Computed values

compound	symmetry	functional	remark	mixing enthalpy with respect to Cm Al3BNP3 and Cm Al3BNAs3 [meV atom⁻¹]
Al3BNAs2P	Cm	DFT-HSE06	doubtful: it includes the strain energy of another functional's geometry	-18.99